r²SCAN molecular dynamics gives the recoil ejection of O from the surface of bare anatase TiO2(101) (kick along the outward normal to the O atom, which has 3 O-Ti bonds to the surface and lies 0.64 Å below the highest atom, 1.16 nm² cell at 0 K) (remark: not checked against measurements) an estimated outward kinetic energy E_k retained by the oxygen atom after ejection by a recoil of 10.32 eV of 0.51 eV and an estimated outward kinetic energy E_k retained by the oxygen atom after ejection by a recoil of 12.65 eV of 2.99 eV. r²SCAN molecular dynamics predicts that the recoil ejection of O from the surface of amorphous SiO2 with free OH at a surface density of 1.4 groups/nm² (1.45 nm² slab at 0 K, O launched along the outward normal from 0.64 Å below the top atom, 2 bonds to substrate Si) (remark: not checked against measurements; a learned potential made the glass) has an estimated outward kinetic energy E_k retained by the oxygen atom after ejection by a recoil of 11.25 eV of 0.40 eV and an estimated outward kinetic energy E_k retained by the oxygen atom after ejection by a recoil of 13.29 eV of 2.80 eV. r²SCAN molecular dynamics predicts that the recoil ejection of O from the surface of bare wurtzite ZnO(10-10) (O knocked outward at 0° to the surface normal, no atom higher, 3 O-Zn bonds to the substrate, 1.34 nm² supercell at 0 K) (remark: not checked against measurements) has an estimated outward kinetic energy E_k retained by the oxygen atom after ejection by a recoil of 7.07 eV of 0.23 eV and an estimated outward kinetic energy E_k retained by the oxygen atom after ejection by a recoil of 9.05 eV of 2.40 eV. r²SCAN molecular dynamics gives the recoil ejection of O from the surface of initially bare TiN(100), then modified (N replaced by O: 5.6 per nm²) (0.71 nm² slab at 0 K, O launched along the outward normal from 0.16 Å below the top atom, 5 bonds to substrate Ti) (remark: not checked against measurements) an estimated outward kinetic energy E_k retained by the oxygen atom after ejection by a recoil of 9.549 eV of 0.52 eV and an estimated outward kinetic energy E_k retained by the oxygen atom after ejection by a recoil of 11.8 eV of 2.86 eV.